Within r²SCAN+U+rVV10, CuF3 in R-3c is found to have a net magnetic moment μ of 0.00 Bohr magnetons per atom.